DFT results

## α-cristobalite SiO2(101) with 4.9 single silanols per nm², reaction Hf-O-H* + SiH(NMe2)3 → Hf-O-SiH(NMe2)2* + HNMe2 (next cycle's ligand exchange; following O-H* + HfCl4 → O-HfCl3* + HCl and then O-HfCl3* + H2O → O-HfCl2(OH)* + HCl and then O-HfCl2(OH)* + H2O → O-HfCl(OH)2* + HCl and then O-HfCl(OH)2* + H2O → O-Hf(OH)3* + HCl; the grafted Hf is bonded to one O and one OH of the surface), 1.63 nm² cell
ωB97M-V//r2SCAN+rVV10 results
remark: r2SCAN+rVV10 missed its lab check on barriers
E_act, greatest rise from an energy minimum to a first-order saddle point: 0.60 eV
transition-state energy relative to the separated reactants: -0.52 eV
reverse reaction barrier, largest minimum-to-saddle-point rise: 1.26 eV